With LAK, we obtain for Pt2S2Se6SnTi (#8) (remark: doubtful: it includes the strain energy of another functional's geometry) an energy of mixing from SnPtSSe3 and TiPtSSe3 in the C2/m structure of 9.346 meV/atom.
Calculations on a (100)-oriented surface of V2Al5 intermetallic (#127) (4.5 Å film) with PBEsol yield a mean distance to the nearest neighbour of 2.588 Å, a distance between the film's outermost nuclei of 4.037 Å and a shortest distance between two atoms of 2.561 Å.
Calculations on ordered Si0.5Ge0.25Sn0.25 (#160) with PBEsol (remark: doubtful) yield a density of states within about 0.2 eV of the Fermi level of 0.069 states/eV per atom.
With PBE, we obtain for the zirconium titanium niobium nitride ZrTi2NbN4 (#160) a density of states within about 0.2 eV of the Fermi level of 0.394 states/eV per atom.
With PBEsol, we obtain for the (100) surface of costibite CoSbS (Pmn21) (8.9 Å film) a density of states within about 0.2 eV of the Fermi level of 0.694 states/eV per atom.
Calculations on AlIn3P2Sb2 (#8) with PBE0 (remark: doubtful: it includes the strain energy of another functional's geometry) yield an energy of mixing from In2PSb and Al2PSb in the Cm structure of 2.224 meV/atom.
Calculations on K5SrCaP3 (I-4m2) with MACE-MPA-0+D3(BJ) (machine-learned potential) yield a bulk modulus of 27 GPa.
Calculations on a Zn_Ga center in gallium phosphide (GaP) (#160) (under +1.6% of biaxial strain in the (111) plane, 1 in 16) with PBE yield a lattice constant a of 3.954 Å, a lattice constant c of 9.459 Å, a mean distance from the doped site to its 4 nearest neighbours of 2.393 Å and a change in volume per atom of -0.143 %.
With PET-OMAD-S (machine-learned potential), we obtain for a (100)-oriented surface of lanthanum rhodium germanide LaRhGe3 (#107) (6.6 Å film) a surface energy of 0.96 J/m².
Calculations on Al substituting for Si (site 8 of 8) in Hf3TaTi4Si8 (Pm) (12.5% Al) with WC yield a density of states within about 0.4 eV of the Fermi level of 0.392 states/eV per atom.
With LDA, we obtain for a (11-20)-oriented surface of AlAsGaSb (#156) (8.5 Å film) (remark: doubtful: it includes the strain energy of another functional's geometry) a surface energy of 0.57 J/m².
Calculations on a sheet of Sc2SeTeS with HSE06 (remark: doubtful: it includes the strain energy of another functional's geometry) yield an energy of mixing from Sc2SeTe2 and Sc2SeS2 as such sheets of 44.36 meV/atom.
With PBE, we obtain for GeSiTi (#43) a density of states within about 0.2 eV of the Fermi level of 0.363 states/eV per atom.
With PBE, we obtain for a neutral O_i center in ordered Zr0.25Ti0.75O2 (#6) (24-atom cell, from the pure elements) (remark: doubtful: it includes the strain energy of another functional's geometry) a formation energy of 0.96 eV.
Calculations on LaAu intermetallic (#63) with r2SCAN yield a volume of 27.7 Å³ per atom.
Calculations on a Si_Ga center (site 1 of 2) in indium gallium aluminum oxide InGa2AlO6 (#8) (1 in 6) with PBE yield a calculated widest gap near the Fermi level of 2.193 eV and a calculated gap between filled and empty levels of 0.000 eV.
With PBE, we obtain for HfZrO4 (Pban) a lattice constant a of 5.100 Å, a lattice constant b of 5.254 Å and a lattice constant c of 5.099 Å.
Calculations on a neutral V_Si center (site 3 of 4) in CGeSi14 (#115) (32-atom cell, from the pure elements) with MACE-MPA-0 (machine-learned potential) yield a formation energy of 2.24 eV.
Calculations on a neutral V_Mo center (next to 3 Se and 3 Te) in ordered MoSe1.5Te0.5 (#156) (24-atom cell) with PBE+D3(BJ) (remark: doubtful: the moment doesn't fit the electron count, so bands are partly filled on this k-mesh) yield a net spin moment of the cell of 0.731 μB and a largest spin moment on one atom of 0.077 μB.
Calculations on the platinum zinc cobalt oxide Pt2ZnCoO4 (#10) with PBEsol yield a lattice constant a of 5.038 Å, a lattice constant b of 2.817 Å and a lattice constant c of 6.239 Å.
Calculations on the (11-20) surface of CoAgAl (P3m1) (5.6 Å film) with r2SCAN yield a density of states within about 0.2 eV of the Fermi level of 0.415 states/eV per atom, a spin polarisation near the Fermi level of -29.24 % and a largest spin moment on one atom of 1.799 μB.
With optB88-vdW, we obtain for ordered MoS0.5Se1.5 (#8) a hole mass (harmonic mean over directions) of 0.916 m_e.
With PBEsol, we obtain for lanthanum hexaboride (LaB6) (#221) a density of states within about 0.2 eV of the Fermi level of 0.128 states/eV per atom.
In experiments on bulk NbS2Cl2 (C2/m), the band gap is 1.89 eV (single crystal, 298 K, indirect, optical absorption). With HSE06@PBE, we obtain for a sheet of NbS2Cl2 (C2/m) (2 layers) a calculated band gap of 2.38 eV.
With PBE+D3(BJ), we obtain for a 2D sheet of tantalum molybdenum sulfide TaMoS4 (#8) (2 layers) a mean distance to the nearest neighbour of 2.424 Å, a height between the outermost atoms of 9.056 Å and a mean spacing of the layers of 5.910 Å.
Calculations on InAlPAs (Pm) with PBE yield a calculated widest gap near the Fermi level of 0.918 eV and a calculated gap between filled and empty levels of 0.918 eV.
Calculations on a neutral N_i center in AlB2-type vanadium diboride (24-atom cell, B-rich) with PBEsol (remark: doubtful: it includes the strain energy of another functional's geometry) yield a formation energy of 4.63 eV.
With PBE, we obtain for a (110)-oriented surface of vanadium tantalum carbide VTaC2 (#123) (8.7 Å film) a density of states within about 0.2 eV of the Fermi level of 0.542 states/eV per atom.
Calculations on Ge3C (P-3m1) with PBE yield a lattice constant a of 3.664 Å and a lattice constant c of 12.24 Å.
Calculations on an In_Si center (site 2 of 4) in CGe5Si6 (#25) (1 in 12) with PBE yield a calculated gap between filled and empty levels of 0.000 eV.
Experiment gives TiO2 (rutile, P42/mnm) an electron affinity of 4 eV. Calculations on a (100)-oriented surface of rutile (titanium dioxide) (6.9 Å film) with PBEsol yield an electron affinity of 5.69 eV.
Calculations on ordered Cd0.5Hg0.5Se (#160) with PBE yield a lattice constant a of 4.408 Å and a lattice constant c of 21.54 Å.